Calculated properties

Task: estimate the PW6B95-D3(BJ)//ωB97X-D3(BJ) result for the gas-phase proton-transfer reaction Ga(C<sub>2</sub>H<sub>5</sub>)I<sub>2</sub> + HI → GaI<sub>3</sub> + C<sub>2</sub>H<sub>6</sub> (remark: the same calculation in ωB97M-V missed its lab check on activation energies).
Answer: activation enthalpy at 298 K (from separated reactants, singlet path) 42.9 kJ/mol

Task: estimate the PBE0-D3(BJ)//ωB97X-D3(BJ) result for the gas-phase protolysis Ta(NH2)2Cl3 + NH3 → Ta(NH2)3Cl2 + HCl (remark: the same calculation in ωB97M-V missed its lab check on activation energies; the saddle lies below the separated products).
Answer: activation enthalpy at 298 K (from separated reactants, singlet path) 24.1 kJ/mol

Q: What does r²SCAN-D4//ωB97X-D3(BJ) give for the gas-phase proton-transfer reaction WOF<sub>4</sub> + HBr → WOBrF<sub>3</sub> + HF (remark: the same calculation in ωB97M-V missed its lab check on activation energies)?
A: The activation enthalpy at 298 K (from separated reactants, singlet path) is 35.4 kJ/mol.

Task: estimate the PBE0-D3(BJ)//ωB97X-D3(BJ) result for the gas-phase abstraction Cu(iPr-amd) + NH2 → Cu(CH3CH(CH3)NC(CH2)NCH(CH3)CH3) + NH3 (iPr-amd: N,N'-diisopropylacetamidinate) (remark: the same calculation in ωB97M-V missed its lab check on activation energies).
Answer: activation enthalpy at 298 K (from separated reactants, doublet path) -21.1 kJ/mol

Q: What does r²SCAN-D4//ωB97X-D3(BJ) give for the gas-phase reaction W(OH)Br4 + H2O → W(OH)2Br3 + HBr (remark: the same calculation in ωB97M-V missed its lab check on activation energies; strong spin-orbit coupling is left out)?
A: The activation enthalpy at 298 K (from separated reactants, doublet path) is -6.7 kJ/mol.

Task: estimate the PBE0-D3(BJ)//ωB97X-D3(BJ) result for SiH(CH<sub>3</sub>)<sub>3</sub> + GeH<sub>4</sub> → SiH<sub>2</sub>(CH<sub>3</sub>)<sub>2</sub> + GeH<sub>3</sub>CH<sub>3</sub> (gas-phase ligand exchange) (remark: not checked against measurements).
Answer: activation enthalpy at 298 K (from separated reactants, singlet path) 308.1 kJ/mol

Task: estimate the PBE0-D3(BJ)//ωB97X-D3(BJ) result for the gas-phase ligand exchange HfH3(CH3O) + AlH3 → HfH4 + AlH2(CH3O) (remark: not checked against measurements; the saddle lies below the separated products).
Answer: activation enthalpy at 298 K (from separated reactants, singlet path) -59.4 kJ/mol

Task: estimate the PBE0-D3(BJ)//ωB97X-D3(BJ) result for the gas-phase proton-transfer reaction Ga(C<sub>2</sub>H<sub>5</sub>)(CH<sub>3</sub>O)<sub>2</sub> + CH<sub>3</sub>OH → Ga(CH<sub>3</sub>O)<sub>3</sub> + C<sub>2</sub>H<sub>6</sub> (remark: the same calculation in ωB97M-V missed its lab check on activation energies).
Answer: activation enthalpy at 298 K (from separated reactants, singlet path) 55.5 kJ/mol

Task: estimate the PBE0-D3(BJ)//ωB97X-D3(BJ) result for the gas-phase oxidative addition of HI to RuCl4 to form RuHCl4I (remark: the same calculation in ωB97M-V missed its lab check on activation energies; a ground state's spin is unsure; spin-contaminated; a far lower saddle may exist).
Answer: activation enthalpy at 298 K (from separated reactants, triplet path) 107.0 kJ/mol

Q: What does ωB97M-V//ωB97X-D3(BJ) give for the gas-phase protolysis TiCl4 + HBr → TiBrCl3 + HCl (remark: this method missed its lab check on activation energies)?
A: The activation enthalpy at 298 K (from separated reactants, singlet path) is 60.4 kJ/mol.

Task: estimate the ωB97M-V//ωB97X-D3(BJ) result for the gas-phase ligand exchange Ti(CH3)2Cp2 + Zn(C2H5)2 → Ti(C2H5)(CH3)Cp2 + Zn(C2H5)(CH3) (remark: not checked against measurements).
Answer: activation enthalpy at 298 K (from separated reactants, singlet path) 92.5 kJ/mol

Task: estimate the PW6B95-D3(BJ)//ωB97X-D3(BJ) result for Si(OCH<sub>3</sub>)<sub>4</sub> + CH<sub>3</sub> → Si(OCH<sub>2</sub>)(OCH<sub>3</sub>)<sub>3</sub> + CH<sub>4</sub> (abstraction, gas phase) (remark: the same calculation in ωB97M-V missed its lab check on activation energies).
Answer: activation enthalpy at 298 K (from separated reactants, doublet path) 32.6 kJ/mol

Task: estimate the PW6B95-D3(BJ)//ωB97X-D3(BJ) result for the gas-phase proton-transfer reaction MoClF<sub>3</sub> + HF → MoF<sub>4</sub> + HCl (remark: the same calculation in ωB97M-V missed its lab check on activation energies).
Answer: activation enthalpy at 298 K (from separated reactants, triplet path) 38.0 kJ/mol

Q: What does ωB97M-V//ωB97X-D3(BJ) give for the gas-phase ligand exchange ZnCl2 + SiH2I2 → ZnClI + SiH2ClI (remark: not checked against measurements)?
A: The activation enthalpy at 298 K (from separated reactants, singlet path) is 37.2 kJ/mol.

Task: estimate the PBE0-D3(BJ)//ωB97X-D3(BJ) result for the gas-phase protolysis Rh(cod)Cp + HBr → Rh(cod)Br + CpH (cod: 1,5-cyclooctadiene) (remark: the same calculation in ωB97M-V missed its lab check on activation energies; the saddle lies below the separated products).
Answer: activation enthalpy at 298 K (from separated reactants, singlet path) 42.2 kJ/mol

Task: estimate the PBE0-D3(BJ)//ωB97X-D3(BJ) result for the gas-phase silylation reaction MoF<sub>5</sub> + SiH<sub>2</sub>Cl<sub>2</sub> → Mo(SiHCl<sub>2</sub>)F<sub>4</sub> + HF (remark: not checked against measurements).
Answer: activation enthalpy at 298 K (from separated reactants, doublet path) 132.5 kJ/mol

Q: What does CCSD(T)//ωB97X-D3(BJ) give for the gas-phase protolysis Ti(CH3)Cl3 + HI → TiCl3I + CH4 (remark: the same calculation in ωB97M-V missed its lab check on activation energies; its basis overbinds saddles with such heavy atoms, so the barrier is probably too low)?
A: The activation enthalpy at 298 K (from separated reactants, singlet path) is 58.6 kJ/mol.

Task: estimate the ωB97M-V//ωB97X-D3(BJ) result for the gas-phase reaction of Ti(CH<sub>3</sub>)Cl<sub>3</sub> with HN(CH<sub>3</sub>)<sub>2</sub> to form Ti(N(CH<sub>3</sub>)<sub>2</sub>)(CH<sub>3</sub>)Cl<sub>2</sub> by proton transfer and HCl elimination (remark: this method missed its lab check on activation energies).
Answer: activation enthalpy at 298 K (from separated reactants, singlet path) 53.7 kJ/mol

Task: estimate the r²SCAN-D4//ωB97X-D3(BJ) result for CoH(PF<sub>3</sub>)<sub>3</sub> + NH<sub>3</sub> → CoH<sub>2</sub>(NH<sub>2</sub>)(PF<sub>3</sub>)<sub>3</sub> (gas phase, oxidative addition) (remark: the same calculation in ωB97M-V missed its lab check on activation energies; a lower saddle may exist).
Answer: activation enthalpy at 298 K (from separated reactants, quintet path) 345.6 kJ/mol

Q: What does r²SCAN-D4//ωB97X-D3(BJ) give for the gas-phase abstraction reaction Ru(C4H6)(PhEt) + NH<sub>2</sub> → Ru(cyclo[C(CHCH<sub>3</sub>)CHCHCHCHCH])(CH<sub>2</sub>CHCHCH<sub>2</sub>) + NH<sub>3</sub> (PhEt: ethylbenzene) (remark: the same calculation in ωB97M-V missed its lab check on activation energies)?
A: The activation enthalpy at 298 K (from separated reactants, doublet path) is -4.2 kJ/mol.

Q: What does ωB97M-V//ωB97X-D3(BJ) give for BBr<sub>3</sub> + SiCl(CH<sub>3</sub>)<sub>3</sub> → BBr<sub>2</sub>Cl + SiBr(CH<sub>3</sub>)<sub>3</sub> (gas-phase ligand exchange) (remark: not checked against measurements)?
A: The activation enthalpy at 298 K (from separated reactants, singlet path) is 95.4 kJ/mol.

Q: What does PBE0-D3(BJ)//ωB97X-D3(BJ) give for the gas-phase oxidative addition of Si2H6 to IrCl3 to form Ir(SiH3)2Cl3 (remark: the same calculation in ωB97M-V missed its lab check on activation energies; strong spin-orbit coupling is left out)?
A: The activation enthalpy at 298 K (from separated reactants, triplet path) is -130.9 kJ/mol.

Task: estimate the r²SCAN-D4//ωB97X-D3(BJ) result for the gas-phase proton-transfer reaction AlF<sub>3</sub> + PH<sub>3</sub> → Al(PH<sub>2</sub>)F<sub>2</sub> + HF (remark: the same calculation in ωB97M-V missed its lab check on activation energies; the saddle lies below the separated products).
Answer: activation enthalpy at 298 K (from separated reactants, singlet path) 70.7 kJ/mol

Q: What does r²SCAN-D4//ωB97X-D3(BJ) give for the gas-phase oxidative addition Mo(CO)5 + H2S → MoH(SH)(CO)5 (remark: the same calculation in ωB97M-V missed its lab check on activation energies)?
A: The activation enthalpy at 298 K (from separated reactants, singlet path) is -2.5 kJ/mol.